With r2SCAN meta-GGA, we obtain for zinc atom replacing ruthenium at the Σ3 [1$\bar{1}$0](112) symmetric tilt grain boundary in RuAl of CsCl type (areal solute density 1/0.87 nm⁻²) (remark: not checked against measurements; the host has moments that may be an artifact) a segregation energy at the most stable site, relative to a substitutional site in bulk RuAl (negative = favorable segregation) of -0.32 eV.
With DFT (PBEsol), we obtain for P substituting for Ru at the coincidence interface of RuAl(110) with Ti-terminated TiN(111) (one solute atom per 1.64 nm², matched at 13:21 surface cells, rotated by 11.3°, TiN strained by 1.7% and -1.2%) (remark: not checked against measurements; an idealized interface, with no sites tried inside the TiN; a lower, rearranged form isn't counted) a segregation energy at the most stable site, relative to a substitutional site in bulk RuAl (negative = favorable segregation) of -0.87 eV.